DFT results

formula & symmetry & case & theory & magnetic moment [μB/atom] \\
\hline
trigonal Co-Pd-Ni compound Co$_5$Pd$_4$Ni & P3m1, no. 156 & -2% [1-100] uniaxial strain & r²SCAN & 1.16 \\